According to mBEEF, yttrium nitride (Y₃N₂) in P3̄m1, no. 164 has a formation energy per atom of -1.5 eV per atom.